With r²SCAN+rVV10, we obtain for an NbOI2-type monolayer of NbOI2 (at -1% biaxial strain, in a form with no polar shift, on the polar form's lattice) (remark: not checked against measurements) a relative energy (polar phase set to zero) of 0.94 meV per 8-atom cell.

With r²SCAN+rVV10, we obtain for monolayer HfOBr2 in the NbOI2 structure (paraelectric reference structure, own optimized lattice constants) (remark: not checked against measurements; it has no polar well) a relative energy (polar phase set to zero) of 0.0 meV per 8-atom cell.

With PBEsol, we obtain for an NbOI2-type monolayer of NbOClI (Cl and I on alternate bridges, with the metals paired across Cl) (in a form with no polar shift, on its own relaxed lattice) (remark: not checked against measurements) a relative energy (polar phase set to zero) of 2.29 meV per 8-atom cell.

With r²SCAN+rVV10, we obtain for monolayer NbOCl2 in the NbOI2 structure (biaxial strain ε = -1%, zero polar displacement, lattice fixed to that of the polar phase) (remark: not checked against measurements) a relative energy (polar phase set to zero) of 8.18 meV per 8-atom cell.